Calculated properties

formula, space group, system, theory, strain normal to the (110) plane [%]
alpha-diplatinum silicide, -, +2.4% biaxial strain parallel to (110), PBE, -1.246
HfTiZr₂O₈, "I-42m, tetragonal", -1.5% biaxial strain parallel to (110), PBE, 1.923
Pb₂HfTiO₆, "P4mm, tetragonal", -0.8% biaxial strain parallel to (110), PBEsol, 0.565
Co₂NiSi₆, "I4/mmm, tetragonal", -0.8% biaxial strain parallel to (110), PBE, 0.994